First-principles data

crystal  case  functional  remark  Ga 2p core-level shift (CLS) from the mean Ga binding energy in the pristine film [eV]
In-Ga-Zn oxide (amorphous, 2:1:2 metal atomic ratio)  Ga atom (neighbours O at 1.85, 1.91, 1.94 and 1.96 Å; H at 1.69 Å; nearest metal Ga at 2.85 Å; 1.69 Å from the defect) at interstitial H (charge -1; as H on metal; nearest metals Ga at 1.7 Å, In at 1.9 Å, In at 3.0 Å, Ga at 3.0 Å and In at 3.2 Å)  HSE06 ΔSCF on r2SCAN geometries  not checked against measurements; a learned potential made the glass; usually not the lowest form at this charge; without the cell's charged background, about 0.2 eV higher per unit of positive charge  -0.40